First-principles data

According to PBEsol, diffusion of the O vacancy along the (-111) twin boundary in monoclinic ZrO2 (charge +2) (remark: not checked against measurements; no finite-size charge correction; the two grains differ in potential) has a migration barrier (along [101]) of 0.75 eV, a migration barrier (in the plane, perpendicular to [101]) of 1.05 eV and a migration barrier in the easiest direction minus the bulk's of 0.08 eV.
According to HSE06 on r2SCAN geometries, Si3Ge:Sn (P-4m2, 12.5% of Ge sites, [Sn] = 1.5×10²¹ cm⁻³) (chemically ordered alloy, periodic neutral impurities, r2SCAN lattice of the undoped host, spin-orbit coupling neglected) (remark: not checked against measurements) has a shift of the valence band edge on doping (aligned at the host's cores) of 0.055 eV, a spectral weight kept by the valence band edge of 97 %, a share of the valence band edge on Sn of 7.0 %, a shift of the conduction band edge on doping (aligned at the host's cores) of -0.020 eV, a spectral weight kept by the conduction band edge of 98 % and a share of the conduction band edge on Sn of 6.7 %.
According to PBE0-D3(BJ)//ωB97X-D3(BJ), the gas-phase ligand-exchange reaction WF6 + BH3 → WHF5 + BH2F (remark: not checked against measurements) has a transition-state enthalpy at 298 K (relative to the separated reactants, singlet path, step 1 of 2) of 27.3 kJ/mol.
According to HSE06, interstitial H near the interface of amorphous Hf0.5Zr0.5O2 on amorphous SiO2 (4.5 Å into the amorphous Hf0.5Zr0.5O2 from interface 1, bonded to 1 O at charge +2, bonded to 1 Hf + 1 Zr at charge -2) (remark: one site in one model) has a net spin moment (charge state +1) of 0.00 μB, a length of the H atom's shortest bond, to O (charge state +1) of 0.969 Å and an intrinsic atomic orbital (IAO) charge of the H atom (charge state +1) of 0.40 e.
According to r2SCAN+rVV10//PBE0-D3(BJ), the gas-phase reaction SiH3OCH(CH3)2 → SiH3OCHCH3 + CH3 (remark: not checked against measurements) has a reaction enthalpy at 298 K of 327.8 kJ/mol.
At the rev-vdW-DF2//r2SCAN+rVV10 level, clean p(2×2) Si(100) with tilted (buckled) surface dimers and adsorbed AlCl3 (undissociated, 0.85 molecules/nm²) (remark: the same calculation in r2SCAN+rVV10 missed its lab check) shows an adsorption energy (against half a free Al2Cl6 molecule) of -1.43 eV.
At the r2SCAN+rVV10//rev-vdW-DF2 level, Ni(CH3CH(CH3)NC(CH3)NC(CH3)CH3) adsorbed on Ni-terminated δ-Ni2Si(100) (axes b < a < c) (remark: the same calculation in rev-vdW-DF2 missed its lab check) shows a formation energy (against Ni(s), CH4(g), NH3(g) and H2(g)) of 6.13 eV.
At the ωB97M-V with measured sublimation enthalpies level, the reaction Rh(cod)Cp(g) + 13/2 N2H4(g) → Rh(s) + 13 HCN(g) + 15 H2(g) (cod: 1,5-cyclooctadiene) (remark: this method missed its lab check) shows a reaction enthalpy at 298 K of 10.60 eV.
According to HSE06 on r2SCAN geometries, an O atom (bonded to 2 In and 1 Ga; 2.37 Å from the defect) at interstitial H (charge -1; as H on metal; nearest metals Ga at 1.6 Å, In at 1.9 Å, Ga at 2.7 Å, In at 2.9 Å and Ga at 3.0 Å) in a-InGaO (In:Ga = 1:1) (remark: such values missed their lab check; a learned potential made the glass; usually not the lowest form at this charge) has a quadrupole coupling C_Q of ¹⁷O of 3.50 MHz.
At the RPBE on r2SCAN geometries level, a Fe-on-Sc substitution (Fe_Sc) in scandium trialuminide (space group Pm-3m, No. 221) (chemical potentials bounded by the elemental phases or spontaneous vacancy formation, competing compounds not considered) (remark: not checked against measurements) shows a solution energy (Al-rich, Fe from bulk Fe) of 0.42 eV and a solution energy (Sc-rich, Fe from bulk Fe) of 2.16 eV.
At the HSE06-D3(BJ)//r2SCAN+rVV10 level, the reaction [C6H6N]* + Hf(MeCp)2Me(OMe) → Me* + [C6H6N]Hf(MeCp)2(OMe) (Hf(MeCp)2Me(OMe) = methoxo(methyl)bis(methylcyclopentadienyl)hafnium) at a full inhibitor layer of aniline (bound by aniline + OH* → C6H6N* + H2O; 4.2 per nm²) on amorphous HfO2 with 6.7 OH/nm² (1.19 nm² of surface per supercell) (remark: not checked against measurements; a higher saddle may lie on the way; from a constrained structure, not a true saddle; one patch of a glass that a learned potential made) shows a transition-state energy (relative to the separated reactants) of 1.76 eV and an activation barrier (from the adsorbed state) of 2.61 eV.
According to HSE06 on r2SCAN+rVV10 geometries, lutetium-doped Al0.75Sc0.25N, rocksalt phase, doping level 8.33% of cation sites (stress-free, Al32Sc12Lu4N48 SQS supercell, one configuration) (remark: the same calculation in r2SCAN+rVV10 missed its lab check) has an energy relative to the wurtzite phase of 167.4 meV per formula unit.